First-principles data

| Crystal | Symmetry | System | Method | Remark | WF [eV] |
|---|---|---|---|---|---|
| Ag₄Au | I4/mmm, #139 | (110)-oriented surface, film thickness 4.1 Å | PBEsol | - | 4.75 |
| V4GeSiN2 | P-6m2 | (11-20) surface, 4.4 Å film | LDA | - | 4.33 |
| CaLiSn | P6̄m2, #187 | (112̄0)-oriented surface, film thickness 4.9 Å | WC | doubtful | 2.50 |
| LiTl | Pm3̄m, #221 | (110)-oriented surface, film thickness 21.7 Å | rev-vdW-DF2 | - | 3.76 |